Relaxed structures from a DFT study of an adatom of Fe on free-standing monolayer 2H-MoTe2

They can include metastable forms and reference structures, such as a clean host or a free molecule. Learned potentials proposed many of the starting structures, and made any amorphous part.

A slab (FeMo36Te72, charge +2, net moment 4 μB), relaxed in r2SCAN+rVV10:
109
Lattice="21.2375 0 0 -10.6187 18.3922 0 0 0 20" pbc="T T F"
Te 3.548 2.049 7.508
Te 10.618 2.048 7.486
Te 17.693 2.047 7.518
Te 7.082 2.05 7.497
Te 14.157 2.051 7.498
Te -1.779 5.102 7.508
Te 1.777 5.1 7.511
Te 5.315 5.108 7.499
Te 8.852 5.112 7.483
Te 12.387 5.111 7.483
Te 15.922 5.107 7.498
Te -3.543 8.174 7.488
Te 0 8.163 7.497
Te 3.543 8.174 7.486
Te 7.083 8.173 7.487
Te 10.618 8.171 7.483
Te 14.155 8.173 7.486
Te -5.313 11.238 7.487
Te -1.771 11.24 7.487
Te 1.773 11.239 7.487
Te 5.312 11.238 7.486
Te 8.853 11.237 7.5
Te 12.384 11.235 7.498
Te -7.09 14.303 7.512
Te -3.548 14.31 7.496
Te -0.001 14.307 7.486
Te 3.55 14.312 7.498
Te 7.092 14.305 7.512
Te 10.619 14.296 7.508
Te -5.312 17.381 7.512
Te -1.77 17.375 7.488
Te 1.77 17.374 7.488
Te 5.311 17.383 7.508
Te -0.001 2.041 7.556
Te -8.848 17.371 7.556
Te 8.851 17.373 7.557
Mo 3.558 0.032 9.33
Mo 7.09 0.007 9.295
Mo 10.619 0.005 9.284
Mo 14.149 0.007 9.295
Mo 17.674 0.019 9.332
Mo 1.802 3.064 9.327
Mo 5.314 3.066 9.306
Mo 8.854 3.075 9.287
Mo 12.382 3.073 9.287
Mo 15.923 3.069 9.308
Mo 19.441 3.077 9.332
Mo -0.003 6.116 9.301
Mo 3.549 6.141 9.295
Mo 7.087 6.131 9.287
Mo 10.621 6.13 9.283
Mo 14.15 6.133 9.287
Mo 17.687 6.136 9.295
Mo -1.773 9.197 9.286
Mo 1.774 9.193 9.285
Mo 5.312 9.195 9.285
Mo 8.854 9.19 9.287
Mo 12.383 9.188 9.287
Mo 15.925 9.195 9.284
Mo 7.075 12.25 9.296
Mo 14.159 12.249 9.296
Mo -3.544 12.259 9.286
Mo 0.001 12.261 9.282
Mo 3.545 12.26 9.286
Mo 10.621 12.259 9.307
Mo -5.316 15.332 9.303
Mo -1.769 15.332 9.286
Mo 1.768 15.331 9.286
Mo 5.321 15.339 9.302
Mo 8.868 15.3 9.327
Mo 12.369 15.296 9.329
Mo -10.612 18.39 9.347
Te 10.618 2.047 11.084
Te 0 2.12 11.107
Te 3.573 2.064 11.129
Te 7.101 2.051 11.093
Te 14.137 2.051 11.093
Te 17.665 2.063 11.125
Te -1.791 5.147 11.108
Te 1.789 5.141 11.101
Te 5.324 5.124 11.091
Te 8.856 5.114 11.086
Te 12.383 5.113 11.086
Te 15.912 5.125 11.093
Te -3.545 8.186 11.086
Te -0.001 8.18 11.084
Te 3.545 8.186 11.088
Te 7.082 8.173 11.083
Te 10.618 8.166 11.086
Te 14.156 8.174 11.084
Te -5.303 11.23 11.088
Te -1.768 11.242 11.081
Te 1.77 11.24 11.08
Te 5.302 11.23 11.089
Te 8.844 11.22 11.091
Te 12.393 11.218 11.093
Te -7.061 14.271 11.103
Te -3.532 14.301 11.086
Te -0.001 14.303 11.081
Te 3.535 14.304 11.084
Te 7.062 14.274 11.101
Te 10.618 14.267 11.13
Te -8.772 17.327 11.106
Te 8.783 17.333 11.106
Te -5.269 17.372 11.103
Te -1.757 17.371 11.087
Te 1.758 17.37 11.087
Te 5.266 17.371 11.109
Fe -10.597 18.378 12.517

A slab (FeMo36Te72, net moment 2 μB), relaxed in r2SCAN+rVV10:
109
Lattice="21.2375 0 0 -10.6187 18.3922 0 0 0 20" pbc="T T F"
Te 3.534 2.041 7.731
Te 7.072 2.046 7.694
Te 10.62 2.046 7.676
Te 14.168 2.046 7.694
Te 17.706 2.04 7.73
Te -1.768 5.095 7.714
Te 1.77 5.095 7.714
Te 5.308 5.101 7.694
Te 8.849 5.11 7.675
Te 12.39 5.109 7.675
Te 15.932 5.101 7.694
Te -3.538 8.174 7.675
Te 0.001 8.163 7.69
Te 3.54 8.174 7.676
Te 7.082 8.174 7.676
Te 10.62 8.176 7.675
Te 14.158 8.174 7.677
Te -5.309 11.242 7.675
Te -1.77 11.24 7.675
Te 1.772 11.24 7.675
Te 5.312 11.242 7.675
Te 8.856 11.247 7.694
Te 12.384 11.247 7.694
Te -7.091 14.314 7.714
Te -3.549 14.312 7.69
Te 0.001 14.307 7.675
Te 3.551 14.312 7.69
Te 7.093 14.314 7.714
Te 10.62 14.314 7.73
Te -5.322 17.378 7.714
Te -1.77 17.372 7.676
Te 1.772 17.372 7.675
Te 5.324 17.378 7.714
Te 0.001 2.005 7.835
Te -8.882 17.391 7.835
Te 8.884 17.391 7.834
Mo 3.583 0.027 9.545
Mo 7.097 -0.001 9.485
Mo 10.62 -0.001 9.469
Mo 17.657 0.027 9.545
Mo 1.815 3.09 9.545
Mo 5.313 3.068 9.506
Mo 8.853 3.069 9.474
Mo 12.386 3.07 9.474
Mo 15.928 3.067 9.506
Mo 19.425 3.089 9.545
Mo -3.545 6.148 9.485
Mo 0.001 6.133 9.503
Mo 3.547 6.148 9.485
Mo 7.085 6.133 9.474
Mo 10.62 6.132 9.469
Mo 14.155 6.132 9.474
Mo -5.306 9.198 9.47
Mo -1.772 9.199 9.473
Mo 1.773 9.2 9.473
Mo 5.309 9.198 9.469
Mo 8.851 9.192 9.474
Mo 12.388 9.192 9.474
Mo -7.067 12.248 9.485
Mo 7.069 12.249 9.485
Mo -3.538 12.259 9.473
Mo 0.001 12.262 9.468
Mo 3.54 12.258 9.473
Mo 10.62 12.261 9.506
Mo -5.307 15.327 9.503
Mo -1.765 15.329 9.473
Mo 1.767 15.329 9.473
Mo 5.31 15.328 9.503
Mo 8.852 15.278 9.545
Mo 12.387 15.278 9.545
Mo 3.524 18.39 9.485
Mo 0 0.001 9.672
Te 7.101 2.047 11.28
Te 10.62 2.044 11.265
Te 14.139 2.046 11.279
Te 3.573 2.063 11.339
Te 17.667 2.063 11.339
Te 5.322 5.126 11.28
Te 8.855 5.112 11.267
Te 12.385 5.112 11.267
Te 15.918 5.126 11.28
Te -1.794 5.164 11.305
Te 1.797 5.164 11.305
Te -3.543 8.192 11.273
Te 0.001 8.193 11.275
Te 3.545 8.192 11.273
Te 7.08 8.176 11.266
Te 10.62 8.17 11.267
Te 14.16 8.175 11.265
Te -5.296 11.228 11.274
Te -1.766 11.242 11.266
Te 1.768 11.242 11.266
Te 5.298 11.228 11.273
Te 8.841 11.222 11.279
Te 12.398 11.222 11.28
Te -7.044 14.257 11.305
Te -3.523 14.297 11.275
Te 0.001 14.302 11.266
Te 3.525 14.297 11.274
Te 7.046 14.256 11.305
Te 10.62 14.268 11.34
Te -5.249 17.366 11.305
Te -1.752 17.367 11.273
Te 1.754 17.367 11.273
Te 5.251 17.366 11.305
Te 0.002 2.257 11.434
Te -8.663 17.265 11.435
Te 8.666 17.264 11.434
Fe 0.001 0.001 12.325

A slab (FeMo36Te72, net moment 4 μB), relaxed in r2SCAN+rVV10:
109
Lattice="21.2375 0 0 -10.6187 18.3922 0 0 0 20" pbc="T T F"
Te 10.621 2.045 7.447
Te 8.851 5.111 7.444
Te 12.389 5.11 7.443
Te -3.54 8.175 7.447
Te 3.54 8.175 7.448
Te 7.08 8.177 7.446
Te 10.618 8.177 7.442
Te 14.157 8.176 7.447
Te -5.307 11.24 7.446
Te -1.769 11.238 7.449
Te 1.77 11.239 7.448
Te 5.308 11.242 7.446
Te 0 14.305 7.448
Te -1.767 17.371 7.447
Te 1.771 17.37 7.446
Te 0.003 2.04 7.495
Te 3.546 2.046 7.457
Te 7.08 2.045 7.453
Te 14.163 2.044 7.454
Te 17.698 2.045 7.456
Te -1.773 5.106 7.46
Te 1.772 5.106 7.46
Te 5.31 5.108 7.454
Te 15.929 5.107 7.454
Te 0 8.167 7.455
Te 8.85 11.245 7.452
Te 12.387 11.245 7.453
Te -7.079 14.306 7.46
Te -3.542 14.307 7.455
Te 3.544 14.309 7.453
Te 7.084 14.309 7.46
Te 10.621 14.304 7.455
Te -8.848 17.373 7.495
Te -5.307 17.374 7.46
Te 5.314 17.375 7.46
Te 8.858 17.374 7.494
Mo 7.09 0 9.247
Mo 10.622 0 9.241
Mo 8.853 3.07 9.241
Mo 12.389 3.07 9.241
Mo -3.543 6.14 9.247
Mo 3.542 6.138 9.247
Mo 7.084 6.133 9.241
Mo 10.621 6.134 9.238
Mo 14.154 6.132 9.241
Mo -5.309 9.197 9.241
Mo -1.771 9.195 9.244
Mo 1.771 9.196 9.244
Mo 5.31 9.199 9.241
Mo 8.851 9.197 9.24
Mo 12.385 9.196 9.24
Mo -7.072 12.256 9.247
Mo -3.538 12.259 9.244
Mo 0.001 12.261 9.242
Mo 3.539 12.26 9.243
Mo 7.072 12.259 9.246
Mo -1.767 15.328 9.244
Mo 1.768 15.328 9.243
Mo 3.534 18.389 9.247
Mo 0.003 0 9.285
Mo 3.569 0.026 9.265
Mo 17.678 0.025 9.265
Mo 1.807 3.075 9.265
Mo 5.313 3.066 9.253
Mo 15.931 3.065 9.253
Mo 19.435 3.075 9.265
Mo -0.001 6.126 9.255
Mo 10.618 12.265 9.252
Mo -5.308 15.329 9.256
Mo 5.311 15.33 9.255
Mo 8.863 15.295 9.264
Mo 12.382 15.293 9.264
Te 7.092 2.047 11.04
Te 10.622 2.046 11.034
Te 14.152 2.045 11.039
Te 5.318 5.117 11.04
Te 8.854 5.113 11.035
Te 12.386 5.112 11.036
Te 15.921 5.116 11.039
Te -3.543 8.181 11.041
Te 0.001 8.178 11.041
Te 3.543 8.181 11.039
Te 7.081 8.177 11.034
Te 10.618 8.174 11.036
Te 14.156 8.176 11.034
Te -5.304 11.235 11.04
Te -1.767 11.239 11.037
Te 1.769 11.24 11.038
Te 5.305 11.237 11.039
Te 8.845 11.235 11.038
Te 12.391 11.234 11.038
Te -3.532 14.302 11.041
Te 0.001 14.304 11.038
Te 3.534 14.303 11.04
Te 7.07 14.288 11.049
Te -1.761 17.37 11.04
Te 1.765 17.369 11.04
Te 0.003 2.1 11.062
Te 3.564 2.057 11.071
Te 17.68 2.056 11.072
Te -1.782 5.129 11.051
Te 1.781 5.128 11.052
Te -7.065 14.286 11.051
Te 10.621 14.282 11.072
Te -8.797 17.344 11.063
Te 8.806 17.343 11.065
Te -5.283 17.372 11.052
Te 5.29 17.371 11.05
Fe 0.005 0.003 12.558

A slab (FeMo36Te72, net moment 4 μB), relaxed in r2SCAN+rVV10:
109
Lattice="21.2375 0 0 -10.6187 18.3922 0 0 0 20" pbc="T T F"
Te -3.537 8.177 7.549
Te 10.618 8.171 7.548
Te 14.159 8.172 7.548
Te -5.306 11.242 7.549
Te 3.535 2.038 7.615
Te 7.071 2.044 7.582
Te 10.618 2.043 7.56
Te 14.165 2.043 7.577
Te 17.7 2.039 7.602
Te -1.77 5.098 7.589
Te 1.773 5.092 7.598
Te 5.308 5.099 7.579
Te 8.848 5.105 7.556
Te 12.388 5.105 7.552
Te 15.93 5.1 7.571
Te 0.003 8.165 7.568
Te 3.541 8.175 7.557
Te 7.079 8.171 7.554
Te -1.767 11.243 7.555
Te 1.774 11.243 7.558
Te 5.311 11.243 7.556
Te 8.852 11.242 7.568
Te 12.386 11.242 7.564
Te -7.087 14.313 7.587
Te -3.547 14.315 7.571
Te 0.004 14.31 7.561
Te 3.555 14.316 7.575
Te 7.096 14.318 7.596
Te 10.618 14.302 7.585
Te -5.329 17.383 7.606
Te -1.771 17.372 7.565
Te 1.776 17.372 7.565
Te 5.334 17.382 7.606
Te 0.002 2.009 7.715
Te -8.886 17.393 7.716
Te 8.897 17.398 7.717
Mo 10.62 6.13 9.346
Mo 14.153 6.133 9.348
Mo -5.308 9.198 9.342
Mo -1.771 9.2 9.35
Mo 5.311 9.198 9.349
Mo 8.851 9.188 9.348
Mo 12.389 9.187 9.345
Mo 3.577 0.037 9.439
Mo 10.621 0 9.357
Mo 14.148 -0.001 9.373
Mo 17.668 0.045 9.433
Mo 1.827 3.09 9.432
Mo 5.31 3.065 9.393
Mo 8.854 3.068 9.359
Mo 12.384 3.069 9.356
Mo 15.928 3.066 9.384
Mo 19.402 3.094 9.417
Mo 0.001 6.134 9.381
Mo 3.547 6.15 9.367
Mo 7.086 6.133 9.355
Mo -3.546 6.151 9.359
Mo 1.774 9.2 9.353
Mo -7.066 12.246 9.356
Mo 7.072 12.25 9.362
Mo -3.539 12.26 9.351
Mo 0.002 12.264 9.35
Mo 3.543 12.261 9.356
Mo 10.62 12.258 9.374
Mo -5.309 15.327 9.385
Mo -1.765 15.328 9.359
Mo 1.771 15.329 9.36
Mo 5.315 15.329 9.389
Mo 8.878 15.264 9.416
Mo 12.369 15.253 9.408
Mo -3.524 18.39 9.374
Mo 0.008 0.011 9.575
Te 8.856 5.114 11.148
Te 12.385 5.114 11.145
Te -3.545 8.194 11.148
Te 7.082 8.177 11.145
Te 10.621 8.169 11.141
Te 14.159 8.176 11.139
Te -5.299 11.227 11.147
Te -1.767 11.242 11.144
Te 1.769 11.243 11.147
Te 12.398 11.218 11.148
Te 7.102 2.047 11.166
Te 10.621 2.045 11.152
Te 14.139 2.05 11.162
Te 3.579 2.069 11.237
Te 17.657 2.074 11.231
Te 5.324 5.129 11.162
Te 15.915 5.13 11.154
Te -1.799 5.169 11.179
Te 1.795 5.169 11.187
Te 0 8.195 11.154
Te 3.546 8.195 11.154
Te 5.304 11.23 11.153
Te 8.845 11.219 11.151
Te 10.623 14.247 11.223
Te -7.053 14.253 11.175
Te -3.525 14.294 11.158
Te 0.002 14.301 11.151
Te 3.531 14.297 11.161
Te 7.062 14.262 11.181
Te -5.256 17.363 11.192
Te -1.752 17.366 11.16
Te 1.759 17.367 11.16
Te 5.267 17.369 11.19
Te -0.014 2.258 11.278
Te -8.704 17.252 11.28
Te 8.727 17.28 11.283
Fe 0.02 0.021 12.452

A slab (FeMo36Te72, net moment 6 μB), relaxed in r2SCAN+rVV10:
109
Lattice="21.2375 0 0 -10.6187 18.3922 0 0 0 20" pbc="T T F"
Te 10.617 2.043 7.444
Te 3.55 2.091 7.435
Te 8.849 5.112 7.442
Te 12.389 5.107 7.441
Te -3.54 8.168 7.444
Te 3.536 8.176 7.445
Te 7.072 8.174 7.44
Te 10.614 8.17 7.439
Te 14.155 8.175 7.445
Te -5.314 11.241 7.447
Te 1.769 11.235 7.446
Te 5.301 11.235 7.443
Te -3.531 14.3 7.439
Te 0.004 14.303 7.447
Te 10.566 14.262 7.42
Te 1.775 17.369 7.446
Te 0.018 2.008 7.531
Te 14.164 2.042 7.455
Te 17.704 2.035 7.469
Te 7.071 2.058 7.461
Te -1.768 5.087 7.47
Te 1.774 5.1 7.478
Te 5.313 5.123 7.452
Te 15.929 5.101 7.452
Te -0.001 8.161 7.454
Te -1.771 11.234 7.451
Te 8.833 11.223 7.453
Te 12.369 11.24 7.459
Te -7.09 14.314 7.496
Te 3.546 14.306 7.456
Te 7.079 14.299 7.475
Te -5.309 17.377 7.481
Te -1.771 17.369 7.454
Te 5.326 17.374 7.47
Te 8.885 17.365 7.534
Te -8.81 17.343 7.587
Mo 10.626 0 9.239
Mo 14.156 -0.002 9.249
Mo 8.854 3.075 9.24
Mo 12.387 3.066 9.239
Mo 7.084 6.141 9.241
Mo 10.619 6.13 9.235
Mo 14.156 6.127 9.238
Mo 17.692 6.131 9.247
Mo -5.307 9.192 9.238
Mo -1.771 9.186 9.242
Mo 1.769 9.193 9.243
Mo 5.303 9.196 9.24
Mo 8.84 9.179 9.24
Mo 12.376 9.187 9.239
Mo 14.154 12.234 9.249
Mo -3.538 12.264 9.243
Mo 0.005 12.258 9.24
Mo 3.539 12.255 9.243
Mo -1.767 15.313 9.244
Mo 1.772 15.326 9.243
Mo 7.097 0.016 9.252
Mo 17.689 0.022 9.283
Mo 3.622 0.152 9.288
Mo 1.82 3.068 9.289
Mo 5.3 3.098 9.263
Mo 15.932 3.062 9.257
Mo 19.442 3.054 9.281
Mo -0.002 6.124 9.261
Mo 3.55 6.148 9.251
Mo 7.061 12.238 9.251
Mo 10.581 12.254 9.26
Mo 12.257 15.174 9.284
Mo -5.252 15.315 9.264
Mo 5.309 15.327 9.261
Mo 8.865 15.268 9.286
Mo -10.614 18.387 9.353
Te 10.619 2.044 11.033
Te 14.146 2.046 11.04
Te 7.093 2.061 11.04
Te 5.326 5.14 11.049
Te 8.854 5.115 11.034
Te 12.386 5.109 11.032
Te 15.918 5.116 11.041
Te -3.545 8.177 11.038
Te -0.003 8.179 11.043
Te 3.539 8.188 11.043
Te 7.073 8.174 11.038
Te 10.615 8.165 11.035
Te 14.155 8.173 11.029
Te -5.307 11.23 11.038
Te -1.769 11.234 11.032
Te 1.766 11.237 11.037
Te 5.294 11.227 11.045
Te 8.825 11.204 11.045
Te 12.377 11.221 11.037
Te -7.062 14.275 11.034
Te 0.005 14.3 11.037
Te 3.53 14.297 11.043
Te -8.714 17.283 11.017
Te -1.758 17.368 11.035
Te 1.764 17.368 11.039
Te 0.012 2.119 11.09
Te 3.584 2.114 11.132
Te 17.671 2.055 11.086
Te -1.786 5.128 11.053
Te 1.787 5.144 11.056
Te 10.563 14.223 11.14
Te -3.513 14.288 11.061
Te 7.051 14.266 11.056
Te 8.792 17.314 11.083
Te -5.261 17.371 11.054
Te 5.283 17.368 11.057
Fe -10.55 18.333 12.58

A slab (FeMo36Te72, net moment 2 μB), relaxed in r2SCAN+rVV10:
109
Lattice="21.2375 0 0 -10.6187 18.3922 0 0 0 20" pbc="T T F"
Te 3.531 2.039 7.733
Te 7.068 2.045 7.693
Te 10.617 2.044 7.676
Te 14.165 2.044 7.696
Te 17.703 2.039 7.731
Te -1.771 5.093 7.716
Te 1.767 5.093 7.714
Te 5.305 5.099 7.693
Te 8.846 5.108 7.676
Te 12.387 5.108 7.674
Te 15.929 5.1 7.693
Te -3.541 8.172 7.674
Te -0.002 8.162 7.688
Te 3.537 8.172 7.677
Te 7.078 8.173 7.676
Te 10.617 8.174 7.674
Te 14.155 8.173 7.677
Te -5.312 11.24 7.674
Te -1.772 11.238 7.676
Te 1.769 11.238 7.675
Te 5.309 11.24 7.675
Te 8.853 11.246 7.696
Te 12.381 11.245 7.693
Te -7.094 14.313 7.716
Te -3.552 14.31 7.689
Te -0.002 14.305 7.675
Te 3.549 14.311 7.692
Te 7.09 14.313 7.714
Te 10.617 14.312 7.73
Te -5.325 17.376 7.714
Te -1.773 17.37 7.677
Te 1.77 17.37 7.675
Te 5.321 17.377 7.714
Te -0.002 2.004 7.833
Te -8.884 17.389 7.834
Te 8.882 17.39 7.841
Mo 3.579 0.023 9.546
Mo 17.651 0.027 9.546
Mo 1.809 3.089 9.546
Mo 5.311 3.067 9.507
Mo 8.85 3.066 9.474
Mo 12.381 3.069 9.474
Mo 15.926 3.068 9.506
Mo 19.422 3.085 9.546
Mo -3.55 6.147 9.485
Mo 0 6.133 9.503
Mo 3.544 6.145 9.485
Mo 7.08 6.132 9.474
Mo 10.618 6.131 9.469
Mo 14.152 6.13 9.473
Mo -5.308 9.197 9.469
Mo -1.774 9.196 9.472
Mo 1.769 9.198 9.473
Mo 5.307 9.197 9.47
Mo 8.848 9.189 9.474
Mo 12.384 9.191 9.473
Mo -7.07 12.245 9.485
Mo 7.064 12.248 9.486
Mo -3.542 12.258 9.472
Mo 0 12.261 9.468
Mo 3.538 12.255 9.473
Mo 10.619 12.259 9.507
Mo -5.308 15.326 9.503
Mo -1.768 15.326 9.473
Mo 1.763 15.328 9.473
Mo 5.31 15.327 9.504
Mo 8.849 15.273 9.546
Mo 12.382 15.278 9.546
Mo -3.525 18.39 9.485
Mo 0 18.39 9.47
Mo 3.521 18.386 9.486
Mo 0.003 0.003 9.675
Te 7.098 2.045 11.281
Te 10.617 2.042 11.266
Te 14.136 2.045 11.278
Te 3.57 2.062 11.338
Te 17.663 2.062 11.341
Te 5.319 5.125 11.281
Te 8.852 5.111 11.265
Te 12.382 5.111 11.267
Te 15.914 5.125 11.281
Te -1.797 5.163 11.303
Te 1.794 5.163 11.306
Te -3.546 8.19 11.274
Te -0.002 8.192 11.276
Te 3.542 8.19 11.272
Te 7.077 8.174 11.266
Te 10.617 8.168 11.267
Te 14.157 8.174 11.263
Te -5.299 11.227 11.274
Te -1.768 11.241 11.264
Te 1.765 11.241 11.267
Te 5.295 11.226 11.275
Te 8.839 11.22 11.278
Te 12.396 11.22 11.281
Te -7.047 14.255 11.303
Te -3.526 14.295 11.276
Te -0.002 14.3 11.267
Te 3.523 14.295 11.273
Te 7.043 14.255 11.307
Te 10.617 14.266 11.341
Te -5.251 17.364 11.306
Te -1.755 17.365 11.272
Te 1.751 17.365 11.274
Te 5.247 17.365 11.308
Te -0.002 2.257 11.437
Te -8.666 17.262 11.437
Te 8.664 17.263 11.433
Fe 21.235 -0.001 12.326

A slab (FeMo36Te72, charge +1, net moment 3 μB), relaxed in r2SCAN+rVV10:
109
Lattice="21.2375 0 0 -10.6187 18.3922 0 0 0 20" pbc="T T F"
Te 3.546 2.047 7.518
Te 7.08 2.048 7.508
Te 10.62 2.048 7.497
Te 14.161 2.048 7.509
Te 17.695 2.047 7.517
Te -1.777 5.107 7.515
Te 1.775 5.106 7.514
Te 5.312 5.106 7.508
Te 8.85 5.111 7.496
Te 12.387 5.111 7.495
Te 15.925 5.108 7.508
Te -3.543 8.174 7.497
Te 0.001 8.165 7.505
Te 3.543 8.173 7.497
Te 7.082 8.174 7.496
Te 10.618 8.175 7.495
Te 14.154 8.174 7.499
Te -5.309 11.238 7.497
Te -1.77 11.238 7.497
Te 1.772 11.238 7.495
Te 5.311 11.239 7.494
Te 8.853 11.242 7.507
Te 12.386 11.241 7.508
Te -7.079 14.301 7.515
Te -3.544 14.309 7.506
Te 0.001 14.307 7.495
Te 3.547 14.311 7.505
Te 7.086 14.303 7.513
Te 10.623 14.301 7.516
Te -5.304 17.377 7.515
Te -1.766 17.374 7.497
Te 1.771 17.374 7.496
Te 5.311 17.378 7.513
Te 0.001 2.049 7.555
Te -8.84 17.367 7.556
Te 8.847 17.369 7.555
Mo 0.003 0 9.334
Mo 3.569 0.02 9.33
Mo 7.092 0.003 9.303
Mo 10.622 0.004 9.293
Mo 14.151 0.001 9.301
Mo 17.675 0.021 9.329
Mo 1.801 3.079 9.329
Mo 5.313 3.066 9.313
Mo 8.853 3.071 9.296
Mo 12.387 3.072 9.295
Mo 15.929 3.068 9.312
Mo 19.438 3.076 9.329
Mo 0.001 6.122 9.309
Mo 3.545 6.137 9.302
Mo 7.084 6.133 9.295
Mo 10.619 6.133 9.292
Mo 14.152 6.132 9.296
Mo 17.69 6.14 9.302
Mo -5.311 9.196 9.293
Mo -1.773 9.193 9.294
Mo 1.774 9.195 9.293
Mo 5.312 9.197 9.292
Mo 8.851 9.193 9.294
Mo 12.383 9.194 9.295
Mo -7.073 12.252 9.302
Mo -3.541 12.258 9.294
Mo 0.002 12.262 9.289
Mo 3.542 12.259 9.292
Mo 7.074 12.255 9.3
Mo 10.62 12.263 9.311
Mo -5.312 15.332 9.309
Mo -1.766 15.331 9.294
Mo 1.769 15.332 9.292
Mo 5.318 15.333 9.307
Mo 8.858 15.294 9.328
Mo 12.387 15.293 9.33
Te 7.096 2.048 11.099
Te 10.621 2.046 11.09
Te 14.145 2.048 11.096
Te 0.002 2.111 11.097
Te 3.565 2.057 11.126
Te 17.676 2.059 11.128
Te -1.787 5.139 11.109
Te 1.785 5.139 11.111
Te 5.32 5.12 11.098
Te 8.854 5.113 11.091
Te 12.384 5.113 11.092
Te 15.917 5.121 11.098
Te -3.544 8.184 11.095
Te 0.001 8.18 11.091
Te 3.545 8.184 11.092
Te 7.081 8.176 11.089
Te 10.617 8.172 11.092
Te 14.155 8.175 11.089
Te -5.301 11.231 11.095
Te -1.766 11.24 11.086
Te 1.77 11.24 11.086
Te 5.303 11.233 11.093
Te 8.844 11.228 11.095
Te 12.393 11.227 11.097
Te -7.057 14.276 11.11
Te -3.53 14.301 11.091
Te 0.002 14.303 11.087
Te 3.534 14.303 11.088
Te 7.063 14.277 11.108
Te 10.622 14.277 11.128
Te -8.786 17.337 11.099
Te 8.793 17.336 11.098
Te -5.272 17.371 11.11
Te -1.756 17.37 11.094
Te 1.762 17.369 11.093
Te 5.277 17.369 11.109
Fe 0.003 0.002 12.506

A slab (FeMo36Te72, charge +1, net moment 3 μB), relaxed in r2SCAN+rVV10:
109
Lattice="21.2375 0 0 -10.6187 18.3922 0 0 0 20" pbc="T T F"
Te 7.068 2.048 7.647
Te 10.615 2.046 7.62
Te 14.163 2.046 7.636
Te 5.309 5.096 7.646
Te 8.846 5.106 7.618
Te 12.384 5.107 7.611
Te 15.925 5.1 7.629
Te -3.54 8.174 7.607
Te 0.005 8.161 7.631
Te 3.544 8.17 7.621
Te 7.08 8.169 7.619
Te 10.615 8.17 7.61
Te 14.154 8.171 7.607
Te -5.309 11.24 7.607
Te -1.767 11.242 7.612
Te 1.777 11.241 7.618
Te 5.316 11.243 7.621
Te 8.853 11.241 7.634
Te 12.38 11.24 7.628
Te -3.55 14.317 7.632
Te 0.005 14.311 7.619
Te 3.56 14.317 7.639
Te -1.772 17.376 7.623
Te 1.776 17.375 7.623
Te 3.529 2.036 7.698
Te 17.7 2.039 7.672
Te -1.772 5.098 7.653
Te 1.775 5.087 7.67
Te -7.09 14.31 7.652
Te 7.101 14.318 7.666
Te 10.616 14.307 7.667
Te -5.328 17.387 7.672
Te 5.333 17.384 7.669
Te 0.001 2.007 7.799
Te -8.883 17.391 7.8
Te 8.898 17.399 7.799
Mo 7.096 0.002 9.439
Mo 10.621 0.002 9.417
Mo 14.147 0.004 9.435
Mo 8.852 3.07 9.423
Mo 12.383 3.071 9.417
Mo 15.923 3.069 9.448
Mo 0 6.129 9.447
Mo 3.551 6.146 9.438
Mo 7.085 6.131 9.422
Mo 10.618 6.13 9.409
Mo 14.149 6.132 9.409
Mo 17.684 6.149 9.42
Mo -5.311 9.196 9.401
Mo -1.774 9.197 9.409
Mo 1.776 9.198 9.416
Mo 5.313 9.197 9.415
Mo 8.852 9.188 9.415
Mo 12.385 9.187 9.408
Mo 7.077 12.249 9.432
Mo 14.167 12.241 9.42
Mo -3.541 12.257 9.409
Mo 0.003 12.263 9.409
Mo 3.546 12.26 9.419
Mo 10.619 12.255 9.446
Mo -5.313 15.328 9.448
Mo -1.765 15.331 9.417
Mo 1.772 15.333 9.42
Mo 3.575 0.021 9.52
Mo 17.67 0.037 9.506
Mo 1.808 3.089 9.518
Mo 5.311 3.066 9.467
Mo 19.409 3.095 9.492
Mo 5.321 15.333 9.455
Mo 8.869 15.28 9.502
Mo 12.382 15.26 9.489
Mo 0.01 0.009 9.66
Te 7.107 2.048 11.237
Te 10.621 2.046 11.214
Te 14.133 2.053 11.227
Te 5.328 5.132 11.236
Te 8.858 5.114 11.215
Te 12.383 5.115 11.209
Te 15.908 5.133 11.218
Te -1.809 5.182 11.248
Te -3.549 8.195 11.208
Te -0.002 8.197 11.216
Te 3.548 8.197 11.221
Te 7.083 8.175 11.213
Te 10.621 8.167 11.208
Te 14.158 8.174 11.201
Te -5.297 11.222 11.208
Te -1.767 11.241 11.203
Te 1.768 11.244 11.209
Te 5.302 11.228 11.22
Te 8.845 11.213 11.224
Te 12.399 11.211 11.217
Te -7.039 14.237 11.247
Te -3.522 14.292 11.216
Te 0.003 14.302 11.21
Te 3.529 14.298 11.223
Te -1.747 17.366 11.222
Te 1.756 17.369 11.222
Te 3.578 2.066 11.307
Te 17.65 2.077 11.293
Te 1.797 5.181 11.262
Te 10.624 14.245 11.292
Te 7.052 14.254 11.257
Te -5.236 17.358 11.263
Te 5.252 17.371 11.259
Te -0.03 2.294 11.359
Te -8.66 17.219 11.357
Te 8.699 17.277 11.352
Fe 0.039 0.026 12.393
